DFT results

Nb12Bi3Sb (space group Fm-3)
functional: MS2
remark: doubtful: it includes the strain energy of another functional's geometry
energy of mixing ΔE$_{mix}$ (reference states: Nb$_{3}$Bi and Nb$_{3}$Sb, both in space group Pm$\bar{3}$n): 0.362 meV per atom